DFT results

Q: What does HSE06 on r2SCAN geometries give for Ga-doped 4H-SiC (P6₃mc, 3.0×10²¹ cm⁻³, 6.25% of C sites substituted) (neutral impurity under periodic boundary conditions, hexagonal-layer site surrounded by 4 Si, site-symmetry group 3m, cell held at the undoped r2SCAN lattice, without spin-orbit coupling) (remark: not checked against measurements; another form is close in energy, and other methods may prefer it; the valence band edge is ill-defined)?
A: The calculated mean energy of the majority-spin Ga p level in the gap (above the valence band edge) is 0.62 eV, the calculated bottom of the majority-spin Ga p level in the gap (above the valence band edge) is 0.44 eV, the calculated top of the majority-spin Ga p level in the gap (above the valence band edge) is 0.77 eV, the majority-spin Ga p gap-state occupancy is 100 % and the share on Ga of the majority-spin Ga p level in the gap is 33 %.